DFT results

r2SCAN predicts that Ti4TaIr5 (space group P4/mmm) has a mean Ti Bader volume of 8.8 Å3, a mean Ta Bader volume of 13.3 Å3 and a mean Ir Bader volume of 20.4 Å3.
r2SCAN+U gives monoclinic Ru2Fe2Sr8O13 (space group C2/m, #12) a mean atomic volume of 15 Å3/atom.
r2SCAN predicts that trigonal AgCoRb2H6 (space group P-3m1, #164) has a first-neighbor distance r(Co–H) of 1.56 Å, a first-neighbor distance r(Ag–H) of 2.12 Å and a first-neighbor distance r(Rb–H) of 2.94 Å.
r2SCAN predicts that HfFeB4 (space group Cmmm) has a mean Bader charge on hafnium atoms of 1.94 e, a mean Bader charge on iron atoms of 0.40 e and a mean Bader charge on boron atoms of -0.59 e.